Simulation summary

Compound & Space group & Case & Method & Result & lab value \\
\hline
tetragonal Na2CuAlP2 & P-4m2, No. 115 & - & HSE & calculated band gap 1.55 eV & - \\
Li3B2O4F & Amm2 & - & r²SCAN & volume 9.1 Å³ per atom & - \\
Li2MoAl & P4/nmm & - & r²SCAN & bulk modulus 30 GPa & - \\
orthorhombic KAlPoTe & I212121, No. 24 & - & HSEsol & formation energy -0.77 eV per atom & - \\
orthorhombic KMnCrSe2 & Cccm, No. 66 & - & r²SCAN & volume 23.8 Å³ per atom & - \\
SrMg2N2 & P-3m1 & - & r2SCAN+rVV10 & formation energy -0.93 eV per atom & - \\
orthorhombic FeSnO2F2 & Pmn21, No. 31 & - & r2SCAN+U & magnetic moment 0.00 μB per atom & - \\
monoclinic Na3BiSnO5 & C2/m, No. 12 & - & r²SCAN & magnetic moment 0.00 μB per atom & - \\
orthorhombic Rb3Ag2O4 & Cmcm, No. 63 & - & r²SCAN & volume 20.6 Å³ per atom & - \\
triclinic SnP2Se2S4 & P1, No. 1 & gap: HSE06, wavelength: 589, thickness: 500 & r2SCAN with independent particles and HSE06's gap & electronic permittivity by independent particles 7.56 & - \\
tetragonal HoTh2As3 & I4/mmm, No. 139 & - & r²SCAN & formation energy -1.66 eV per atom & - \\
orthorhombic LuThPd & Pnma, No. 62 & - & r²SCAN & density 11.12 g/cm³; energy above competing phases 124 meV/atom; cohesive energy 5.30 eV/atom; states at Fermi level 1.04 per eV per atom & - \\
CuO & P42/mmc & element: Cu & r2SCAN+U (U by linear response) & band gap by r2SCAN with its own U alone 2.32 eV & - \\
orthorhombic FeGaO2(OH)2 & Fdd2, No. 43 & - & r2SCAN+U & largest altermagnetic splitting 0.30 eV; mean altermagnetic splitting 0.077 eV; lead of the best altermagnetic order over the best other 49.3 meV per magnetic atom & - \\
cubic FeCoBe4 & F-43m, No. 216 & - & r²SCAN & lead of parallel spins with both orders on one structure 88.3 meV per magnetic atom; change of the lead of parallel spins for each 1% more volume 0.93 meV per magnetic atom; excess volume of parallel spins over the opposed order 0.36 %; size of the moments with parallel spins over that in the opposed order 1.10 & - \\
rhombohedral Co3Al3Cr2O12 & R3, No. 146 & - & r2SCAN+U & volume 8.8 Å³ per atom & - \\
orthorhombic Cs3NiCl5 & Cmcm, No. 63 & - & r2SCAN+U & volume 31.9 Å³ per atom & - \\
hexagonal K2SiF6 & P63mc, No. 186 & - & DD-r2SCANH & excess of the least direct gap over the band gap by DD-r2SCANH 0.00 eV & - \\
tetragonal AgPbSF & P4bm, No. 100 & - & r2SCAN with spin-orbit coupling & valley splitting of the valence edge in r2SCAN 0.000 meV & - \\
monoclinic AlNbO4 & - & - & r2SCAN+rVV10 & volume 11.7 Å³ per atom & - \\
monoclinic Mn2WBr7 & C2/m, No. 12 & - & r2SCAN+U+rVV10 & largest atomic moment 4.55 μB; magnetisation 0.51 T & - \\
cubic TmPt2Cd & Fm-3m, No. 225 & - & GGA-PBE & density 14.64 g/cm³; states at Fermi level 0.44 per eV per atom & - \\
Nowotny–Juza LiMgAs & - & - & GGA-PBE & formation energy -0.75 eV per atom & - \\
monoclinic TlCuPdPtO4 & C2/m, No. 12 & - & HSE06+D3 & magnetic moment 0.00 μB per atom & - \\
TlAg3O3 & C2/m & - & r²SCAN & volume 16.3 Å³ per atom & - \\
PbGeO3 & P-31c & - & r2SCAN+rVV10 & density 7.25 g/cm³; energy above competing phases -16 meV/atom; cohesive energy 4.83 eV/atom & PbGeO3 (phase not stated): density = 6.54 g/cm³ (single crystal) \\
monoclinic Ba2Fe4Cr2O11 & C2, No. 5 & - & r2SCAN+U & calculated least direct gap 2.29 eV & - \\
triclinic Y4Th2HfO12 & P-1, No. 2 & - & r²SCAN & formation energy -3.95 eV per atom & - \\
rhombohedral VW(BO3)2 & R-3, No. 148 & - & r2SCAN+U & calculated band gap 1.01 eV & - \\
orthorhombic ReFeP & Pnma, No. 62 & - & r²SCAN & volume 11.6 Å³ per atom & - \\
tetragonal TaF5 & I4/mmm, No. 139 & - & r2SCAN+rVV10 & shear modulus 18 GPa; Young's modulus 45 GPa & - \\
monoclinic KH3CO & P21/m, No. 11 & - & r²SCAN & volume 11.1 Å³ per atom & - \\